Within LAK on r2SCAN geometries, an In atom (bonded to 5 O at 2.03 to 2.19 Å) in amorphous indium-gallium oxide (2:1 In:Ga) (defect-free, quenched sample 4) (remark: such values missed their lab check, which had only other elements; a learned potential made the glass; the sign means little, as η is near 1) is found to have a nuclear quadrupole interaction constant C_Q(¹¹⁵In) of -323 MHz.